{"compound": "Rb4HCl3", "space_group": "P4/mmm", "method": "PBE", "electron effective mass [m_e]": 0.52}
{"compound": "H2FeO2", "system": "2D form, -0.5% in-plane biaxial strain", "method": "PBEsol", "magnetic moment [μB/atom]": 0.80}
{"compound": "spinel Co2TiO4", "space_group": "Fd-3m", "system": "P = 10 GPa", "method": "PBEsol", "calculated band gap [eV]": 0.00}
{"compound": "K2LiVS4", "space_group": "Fddd", "method": "TPSS", "hole mass (harmonic mean over directions) [m_e]": 2.004}
{"compound": "beta-SiC", "system": "ε_biax = +0.5% in the (001) plane", "method": "PBE+D3(BJ)", "mean electronic relative permittivity": 6.963, "long-wavelength refractive index (mean over directions)": 2.639, "birefringence (extraordinary less ordinary index)": -0.006, "experiment": "unstrained SiC (3C, F-43m): electronic permittivity = 6.38 (298 K), refractive index = 2.64 (at 620 nm, 293 K); unstrained SiC (moissanite, P63mc): size of the birefringence = 0.043 (synthetic)"}
{"compound": "W3MoO12", "space_group": "I4mm", "system": "-2.4% biaxial strain in the (001) plane", "method": "SevenNet-l3i5 (machine-learned potential)", "energy relative to the unstrained cell [meV/atom]": 21.93, "mean in-plane stress, positive in tension [GPa]": -9.489}
{"compound": "Hf3Ti3Al6C10", "space_group": "P-3m1", "method": "PBEsol", "volume [Å³/atom]": 11.2}
{"compound": "W5Mo2N7", "space_group": "P-6m2", "system": "-1% uniaxial strain along [0001]", "method": "MS2", "density of states within about 0.4 eV of the Fermi level [states/eV per atom]": 0.524}